First-principles data

Q: What does r²SCAN give for tetragonal B2PRu5Ta2 [P4/mbm]?
A: The Im ε_inter at ħω = 0.5 eV is 15, the Im ε_inter at ħω = 0.75 eV is 6.8, the Im ε_inter at ħω = 1 eV is 15, the Im ε_inter at ħω = 1.25 eV is 21, the Im ε_inter at ħω = 1.5 eV is 21 and the Im ε_inter at ħω = 2 eV is 25.

Q: What does r²SCAN give for monoclinic Eu2O6S [C2/c]?
A: The CIELAB lightness is 37, the CIE 1976 a* coordinate is -1, the b* coordinate in CIELAB colour space is 5 and the C* (CIELAB color) is 5.

Task: estimate the r²SCAN+U result for monoclinic BiMn7O12 [C2/m].
Answer: calculated band gap of the insulating spin channel 3.98 eV

Task: estimate the r²SCAN+U result for trigonal BaCs3F9Mn2 [P-3m1].
Answer: effective mass of electrons 0.47 mₑ

Q: What does r²SCAN give for orthorhombic Al3GeSr2 [Pmm2]?
A: The CIELAB lightness is 73, the CIE 1976 a* coordinate is 0.00, the b* coordinate in CIELAB colour space is 4 and the C* (CIELAB color) is 4.

Q: What does r²SCAN give for orthorhombic HfMgZn3 [Cmcm]?
A: The mean atoms-in-molecules (AIM) basin volume for Mg is 7.1 Å3, the mean atoms-in-molecules (AIM) basin volume for Hf is 15.8 Å3 and the mean atoms-in-molecules (AIM) basin volume for Zn is 20.6 Å3.

Task: estimate the r²SCAN+rVV10 result for monoclinic As3GeSi2 [C2/m].
Answer: mh* (∥ a) 0.26 mₑ, mh* (∥ b) 0.62 mₑ and hole effective mass perpendicular to the ab plane 7.5 mₑ

Q: What does r²SCAN give for Sr2IrO5 [Pnma]?
A: The effective mass of electrons is 3.40 mₑ.

Q: What does r²SCAN give for monoclinic Na2NpO6Pb [P2_1/c]?
A: The Na-site Vzz is -0.69 ×10²¹ V/m², the electric field gradient asymmetry η at the sodium nucleus is 0.03, the Na quadrupolar coupling magnitude is 1.74 MHz, the highest pure quadrupole resonance frequency of sodium is 0.869 MHz, the Pb-site Vzz is 5.03 ×10²¹ V/m² and the electric field gradient asymmetry η at the lead nucleus is 0.86.

Q: What does r²SCAN give for monoclinic As4Ni3PdTiZr2 [Pm]?
A: The resistivity–mean free path product along the worst axis is 143 ×10⁻¹⁶ Ω m².

Q: What does r²SCAN+rVV10 shifted to the HSE06 gap give for monoclinic K2S6TeY2 [C2/m]?
A: The n∞ is 2.48, the high-frequency relative permittivity is 6.17, the real refractive index (589 nm) is 2.74, the optical anisotropy Δn in the long-wavelength limit is 0.251, the Δn at 589 nm is 0.370 and the Abbe value is 6.4.

Task: estimate the r²SCAN result for cubic B7ClMg3O13 [F-43c].
Answer: electron density-of-states effective mass 0.60 mₑ, effective conduction band density of states (300 K) 1.2e+19 per cm³, gap to the next-higher conduction band 1.33 eV, mh* 11 mₑ, hole DOS effective mass 17 mₑ and hole effective density of states (Nv) at 300 K 1.8e+21 per cm³

Q: What does r²SCAN+U give for monoclinic Ag2F8GaNi [P2/m]?
A: The electron density-of-states effective mass is 5.2 mₑ, the effective conduction band density of states (300 K) is 3e+20 per cm³, the energy separation to the next conduction band of the same spin is 3.44 eV, the ΔE from CBM to opposite-spin CBM is 2.73 eV, the mh* is 14 mₑ and the hole DOS effective mass is 15 mₑ.

Task: estimate the r²SCAN result for Sm3Tb5N8 [R-3m].
Answer: shortest Tb–N bond length 2.47 Å and shortest Sm–N bond length 2.51 Å

Q: What does r²SCAN give for rhombohedral CaGa4PdRh2 [R-3m]?
A: The mean atoms-in-molecules (AIM) basin volume for Ca is 14.8 Å3, the mean atoms-in-molecules (AIM) basin volume for Rh is 20.5 Å3, the mean atoms-in-molecules (AIM) basin volume for Pd is 15.7 Å3 and the mean atoms-in-molecules (AIM) basin volume for Ga is 16.4 Å3.

Q: What does r²SCAN give for VCo2Al3 [P4/mmm]?
A: The absorption cross section per particle volume (C_abs/V) for a small sphere immersed in water, 400 to 700 nm is 15 μm²/μm³ and the absorption cross section per particle volume (C_abs/V) for a small sphere immersed in water, 700 to 1350 nm is 3.5 μm²/μm³.

Task: estimate the r²SCAN result for monoclinic NNi4Pd [C2/c].
Answer: CIELAB lightness 80, CIE 1976 a* coordinate 1, b* coordinate in CIELAB colour space 4 and C* (CIELAB color) 4

Task: estimate the r²SCAN result for orthorhombic IrNiSi [Pnma].
Answer: shortest Ni–Si bond length 2.38 Å and shortest Ir–Si bond length 2.40 Å

Q: What does r²SCAN give for orthorhombic CrIr5Mn2 [Pbam]?
A: The Cr local moment is -2.77 μB and the Mn local moment is 3.23 μB.

Task: estimate the HSE result for rhombohedral Mg2O6WZn [R3].
Answer: calculated minimum direct energy gap 4.65 eV, calculated band gap with SOC 4.49 eV and calculated lowest direct energy gap with spin–orbit effects 4.57 eV

Task: estimate the r²SCAN result for orthorhombic Ni3RhY4 [Pmm2].
Answer: mean Bader charge on yttrium atoms 1.53 e, mean Bader charge on nickel atoms -1.43 e and mean Bader charge on rhodium atoms -1.83 e

Q: What does r²SCAN+rVV10 give for monoclinic K2PuS6U [P2_1/c]?
A: The energy above the convex hull is 93 meV/atom, the cohesion energy is 4.54 eV per atom, the D_calc is 4.71 g cm⁻³ and the ΔHf (incl. SOC) is -1.564 eV per atom.

Q: What does r²SCAN give for orthorhombic BaCuS4Sn2 [Cmcm]?
A: The reflectance at 450 nm is 39 %, the reflectance at 550 nm is 30 %, the reflectance at 633 nm is 26 % and the reflectance at 650 nm is 26 %.

Q: What does r²SCAN give for tetragonal AgGaO2 [I-42d]?
A: The ΔEf is -1.33 eV per atom.

Task: estimate the r²SCAN + SOC result for orthorhombic Bi3O7Ta [C222_1].
Answer: magnitude of the valence-band spin splitting 0.00 meV and conduction band spin-splitting energy 120 meV

Task: estimate the r²SCAN result for tetragonal RuSn4 [I4/mmm].
Answer: occupation n_4d per Ru atom 7.6, Ru 4d-band center vs. EF (occupied states) -2.34 eV, occupation n_5s per Sn atom 1.4, Sn 5s-band center vs. EF (occupied states) -7.66 eV, occupation n_5p per Sn atom 2.5 and Sn 5p-band center vs. EF (occupied states) -3.46 eV

Q: What does r²SCAN give for La2Au3Al [Pmm2]?
A: The absorption cross section per particle volume (C_abs/V) for a small sphere immersed in water, 400 to 700 nm is 28 μm²/μm³ and the absorption cross section per particle volume (C_abs/V) for a small sphere immersed in water, 700 to 1350 nm is 5.8 μm²/μm³.

Task: estimate the r²SCAN+rVV10 result for triclinic C7H14F3O3STe2 [P-1].
Answer: mean atoms-in-molecules (AIM) basin volume for C 8.6 Å3, mean atoms-in-molecules (AIM) basin volume for H 6.5 Å3, mean atoms-in-molecules (AIM) basin volume for O 17.6 Å3, mean atoms-in-molecules (AIM) basin volume for Te 32.9 Å3, mean atoms-in-molecules (AIM) basin volume for S 4.8 Å3 and mean atoms-in-molecules (AIM) basin volume for F 15.2 Å3

Task: estimate the r²SCAN+U+rVV10 result for Rb2VBr4Cl2 [I4/mmm].
Answer: effective mass of electrons 3.30 mₑ

Task: estimate the r²SCAN result for tetragonal CuNiPt4 [P4/mmm] (remark: metallic, and in good metals electrons carry most of the heat).
Answer: ratio of bulk to shear moduli (K/G) 2.74, vl 4.47 km/s, transverse wave speed cT 2.22 km/s, mean sound velocity vm 2.49 km/s, θ_Debye 308 K and minimum lattice thermal conductivity 0.85 W m⁻¹ K⁻¹

Q: What does r²SCAN+rVV10 give for K3La2CeSe6 [C2/m]?
A: The atomic volume is 31.6 Å3/atom.

Q: What does r²SCAN give for Rb2Co3S4 [Ibam]?
A: The ratio of bulk to shear moduli (K/G) is 1.79, the vl is 3.91 km/s, the transverse wave speed cT is 2.21 km/s, the mean sound velocity vm is 2.46 km/s, the θ_Debye is 258 K and the minimum lattice thermal conductivity is 0.58 W m⁻¹ K⁻¹.